{"compound": "ScTaCoSi2", "space_group": "C2/m", "system": "+2% biaxial strain in the (010) plane", "method": "GGA-PBEsol", "density of states within about 0.2 eV of the Fermi level [states/eV per atom]": 0.717, "energy relative to the unstrained cell [meV/atom]": 9.620, "mean in-plane stress, positive in tension [GPa]": 5.088}
{"compound": "Ru3Ni", "space_group": "Pmm2", "system": "-0.75% biaxial strain in the (001) plane", "method": "vdW-DF-cx", "density of states within about 0.2 eV of the Fermi level [states/eV per atom]": 1.025, "mean Fermi velocity [10⁵ m/s]": 3.460}
{"compound": "MnCsF6", "space_group": "R-3m", "system": "in the unit cell of CsReF6", "method": "GGA-PBEsol", "remark": "doubtful: the average over energy may be far from the value at the Fermi level itself, and can even change the other way", "density of states within about 0.2 eV of the Fermi level [states/eV per atom]": 0.977}
{"compound": "W2Nb2CN", "space_group": "P3m1", "method": "vdW-DF-C09", "density of states within about 0.2 eV of the Fermi level [states/eV per atom]": 0.474}